Computed values

crystal  space group  theory  remark  energy above the convex hull of competing phases [meV per atom]
Y2FeCrO6  P21/c  DFT-r2SCAN  -  3
bismuth dioxide  C2/c  DFT-HSE06  with spin-orbit coupling  51